{"formula": "BOC(CH3)(CHC(CH3)(O))* → acac* + B* on the Ru(10-11) surface", "case": "acac: acetylacetonate", "xc": "rev-vdW-DF2", "remark": "not checked against measurements", "reaction energy (each species adsorbed separately) [eV]": -0.10}